Calculated properties

With DD-RSH-CAM with spin-orbit coupling, we obtain for sodalite-type Ca$_{4}$Al$_{6}$O$_{12}$Te a calculated E$_{gap}$ of 5.5 eV.